DFT results

RbGeI3 (P212121) | r2SCAN+rVV10 and r2SCAN | electron polaron coupling constant α: 3.80 | electron polaron binding energy: 58 meV | Fröhlich electron-phonon coupling parameter for holes: 3.68 | polaron binding energy Ep (holes): 57 meV | polaron mass for holes: 1.7 m_e | average energy of the polar longitudinal-optic modes: 15 meV
LiSr2(CN2)I3 (Fd-3m) | DFT-r2SCAN | electron polaron coupling constant α: 3.25 | electron polaron binding energy: 87 meV | electron polaron effective mass: 1.2 m_e | Fröhlich electron-phonon coupling parameter for holes: 5.60 | average energy of the polar longitudinal-optic modes: 26 meV